Simulation summary

DFT-PBEsol run on TiNbGe4 (F222), at 5 GPa finished: volume = 15.2 Å³ per atom
BLYP run on full-Heusler VFe₂Al finished: volume = 12.0 Å³ per atom